Q: What does PBEsol give for an anatase cell of 16 TiO2 units with 1 of its titanium atoms replaced by silicon (at zero stress) (remark: the same calculation in r2SCAN+rVV10 missed its lab check; these methods wrongly put other TiO2 phases below rutile)?
A: The energy relative to the rutile phase is -51.5 meV per formula unit.

Q: What does r²SCAN+rVV10 give for the α-PbO2 phase of TiO2 with 4 tin in place of titanium per 8 formula units (one SQS supercell, lattice and ions fully relaxed) (remark: this method missed its lab check; these methods wrongly put other TiO2 phases below rutile; the α-PbO2-type cell's phonons weren't tested)?
A: The energy relative to the rutile phase is -16.5 meV per formula unit.

Task: estimate the PBEsol result for Ba/F co-substituted TiO2 (α-PbO2 type, 8 f.u., 1 Ba replacing Ti and 2 F replacing O) (energetically preferred among sampled configurations, mechanically free) (remark: the same calculation in r2SCAN+rVV10 missed its lab check; the rutile cell is partly reconstructed; the α-PbO2-type cell is partly reconstructed; these methods wrongly put other TiO2 phases below rutile; the α-PbO2-type cell's phonons weren't tested).
Answer: energy relative to the rutile phase -36.9 meV per formula unit

Task: estimate the HSE06 on r²SCAN+rVV10 geometries result for α-PbO2-type TiO2 with 1 Gd for Ti and 1 F for O in 8 formula units (lowest arrangement found, stress-free) (remark: the same calculation in r2SCAN+rVV10 missed its lab check; the α-PbO2-type cell is partly reconstructed; these methods wrongly put other TiO2 phases below rutile; the α-PbO2-type cell's phonons weren't tested).
Answer: energy relative to the rutile phase -16.6 meV per formula unit

Task: estimate the LDA result for brookite TiO2:B (2 B_Ti + 1 V_O per 16 f.u.) (energetically preferred among sampled configurations, mechanically free) (remark: the same calculation in r2SCAN+rVV10 missed its lab check; these methods wrongly put other TiO2 phases below rutile; the brookite cell's phonons weren't tested).
Answer: energy relative to the rutile phase -7.2 meV per formula unit

Q: What does PBEsol give for anatase TiO2 with 1 Pb for Ti and 2 F for O in 8 formula units (lowest arrangement found, stress-free) (remark: the same calculation in r2SCAN+rVV10 missed its lab check; these methods wrongly put other TiO2 phases below rutile)?
A: The energy relative to the rutile phase is -133.1 meV per formula unit.

Q: What does r²SCAN+rVV10 give for defective TiO2 (structure type α-PbO2) with 1 O missing and 2 Ti substituted by Bi in 12 f.u. (energetically preferred among sampled configurations, mechanically free) (remark: this method missed its lab check; the rutile cell is partly reconstructed; the rutile cell can't hold a distortion that may lower it; the α-PbO2-type cell is partly reconstructed; these methods wrongly put other TiO2 phases below rutile; the α-PbO2-type cell's phonons weren't tested)?
A: The energy relative to the rutile phase is -119.2 meV per formula unit.

Task: estimate the PBEsol result for baddeleyite-type TiO2 with 6 Hf for Ti in 8 formula units (one SQS supercell, lattice and ions fully relaxed) (remark: not checked against measurements; these methods wrongly put other TiO2 phases below rutile; the baddeleyite-type cell's phonons weren't tested).
Answer: energy relative to the rutile phase -121.5 meV per formula unit

Task: estimate the r²SCAN+rVV10 result for an α-PbO2-type TiO2 supercell of 8 formula units with 1 Ti replaced by Gd and another 1 by Ta (energetically preferred among sampled configurations, mechanically free) (remark: this method missed its lab check; the α-PbO2-type cell is partly reconstructed; these methods wrongly put other TiO2 phases below rutile; the α-PbO2-type cell's phonons weren't tested).
Answer: energy relative to the rutile phase -119.2 meV per formula unit

Task: estimate the HSE06 on r²SCAN+rVV10 geometries result for anatase TiO2 with 1 Mg for Ti and 1 interstitial Mg in 16 formula units (lowest arrangement found, stress-free) (remark: the same calculation in r2SCAN+rVV10 missed its lab check; the rutile cell can't hold a distortion that may lower it; these methods wrongly put other TiO2 phases below rutile).
Answer: energy relative to the rutile phase -67.7 meV per formula unit

Task: estimate the r²SCAN+rVV10 result for α-PbO2-type TiO2 with 1 Pb for Ti and 2 Ta for Ti in 8 formula units (lowest arrangement found, stress-free) (remark: this method missed its lab check; the α-PbO2-type cell is partly reconstructed; these methods wrongly put other TiO2 phases below rutile; the α-PbO2-type cell's phonons weren't tested).
Answer: energy relative to the rutile phase -127.0 meV per formula unit

Task: estimate the HSE06 on r²SCAN+rVV10 geometries result for anatase-phase TiO2 with 1 Y substituted for Ti and 1 H inserted interstitially in a cell of 16 formula units (energetically preferred among sampled configurations, mechanically free) (remark: the same calculation in r2SCAN+rVV10 missed its lab check; the rutile cell can't hold a distortion that may lower it; these methods wrongly put other TiO2 phases below rutile).
Answer: energy relative to the rutile phase -80.8 meV per formula unit